Calculated properties

| Formula | System | Method | Remark | Result |
|---|---|---|---|---|
| GaAs(110), with one OH on each top Ga and one H on each top As | etch step *Ga + *AsH + HF(g) + NH3(g) → *Ga-F + *AsH-H + NH3(g) (HF splitting its H-F bond over Ga and AsH, with NH3 as the proton's relay), 1.35 nm² cell | r²SCAN+rVV10 | other bonds change too; the surface is metastable, as it has a lower form | reaction ZPE change, ΔZPE_rxn (separated products minus separated reactants) 0.00 eV |
| F-terminated Ge(100)-(2×1), one F per dimer atom | etch step (*Ge)2GeF2 + Br(g) → (*Ge)GeBrF2 + *Ge• (Br• breaking the Ge-Ge back bond; once the site has reacted with 1 F2), 1.28 nm^2 surface supercell | r²SCAN+rVV10 | a structure isn't fully relaxed; its electronic state is in doubt; without the halogen atom's spin-orbit coupling | ZPE(product) − ZPE(separated reactants) 0.01 eV |
| Re(0001) bearing 3.8 terrace Br per nm² | etch step *ReBr3 + *Br → ReBr4(g) (the Re is an adatom, and takes Br from the terrace), 1.05 nm^2 surface supercell | r²SCAN+rVV10 | other bonds change too; the open-shell product is less sure | ΔZPE for the step to the separated products -0.03 eV |
| Si(100)-(2×1), with one F on each dimer atom | etch step (*Si)2(*SiF)SiF + F(g) → (*Si)2SiF2 + *SiF• (F• breaking the Si-Si dimer bond; biaxially strained by -2%), 1.14 nm² cell | r²SCAN+rVV10 | - | ZPE(product) − ZPE(separated reactants) 0.06 eV |
| 5-fold site of α-AlF₃(011̄2) | ligand transfer F* + BCl3 → Cl* + BFCl2, which hands Cl to a top Al atom (originally bonded to 5 F; already with 2 Cl in place of as many F), 1.92 nm^2 surface supercell | r²SCAN+rVV10 | other bonds change too; the ligand ends on another atom | reaction ZPE change, ΔZPE_rxn (separated products minus separated reactants) 0.01 eV |
| amorphous Si2N2O with 1.7 NH2, 3.4 OH and 3.4 NH per nm² | etch step (*NH)2(*O)Si(OH) + H2O(g) + H2O(g) → (*NH)2Si(OH)2 + *OH + H2O(g) (H2O breaking the Si-O back bond, with a second H2O as the proton's relay), at the Si that starts bonded to O at 1.62, O at 1.66, N at 1.70 and N at 1.73 Å, whose 1.66 Å bond breaks, 1.18 nm² cell | r²SCAN+rVV10 | its edge-sharing tetrahedra may be unusually reactive; one patch of a glass that a learned potential made; one site of one small amorphous model; the surface is metastable, as it has a lower form | zero-point correction ΔE_ZPE to the energy of reaction from isolated reactants to isolated products 0.08 eV |
| amorphous Si₃N₄ slab bearing 4.3 NH₂ and 4.3 NH per square nanometer of surface | etch step (*N)2(*NH)Si(NH2) + HF(g) → (*N)(*NH)SiF(NH2) + *NH (HF breaking the Si-N back bond (to *N)), initial d(Si-N) = 1.71, 1.71, 1.81, 1.85 Å at the reacting Si, 1.85 Å bond broken, cell area 1.16 nm² | r²SCAN+rVV10 | its edge-sharing tetrahedra may be unusually reactive; one patch of a glass that a learned potential made; one site of one small amorphous model; the surface is metastable, as it has a lower form | ZPE(product) − ZPE(separated reactants) 0.14 eV |
| non-crystalline TiO₂ | reaction Ti-O + HCl → Ti-Cl + H-O of one molecule with one Ti-O bond, one bond chosen as representative, 2.03 Å long, coordination 6 O at the attacked Ti and 3 Ti at the leaving O, angles to the bond at that O 107° and 118° | r²SCAN+rVV10 | a learned potential made the glass; other bonds change too; the molecule splits at another bond first | ZPE correction to ΔE_rxn (relative to the separated gas molecule and glass) 0.17 eV |
| pristine AlN(101̄0) | etch step *AlCl + HCl(g) → *AlCl-Cl + H (on 1 N), where Cl is shared with Al (HCl splitting its H-Cl bond; once the site has reacted with 1 HCl), supercell cross-section 0.93 nm² | r²SCAN+rVV10 | other bonds change too; the product isn't quite the equation's | ZPE(product) − ZPE(separated reactants) 0.14 eV |
| hydroxylated α-Al₂O₃ (0001) with terminal and bridging OH densities of 5.1 and 5.1 nm⁻² respectively | reaction O-H* + AlCl3 → O-AlCl2* + HCl (first ligand exchange), slab area 1.37 nm² per cell | r²SCAN+rVV10 | - | ΔZPVE from isolated reactants to isolated products -0.09 eV |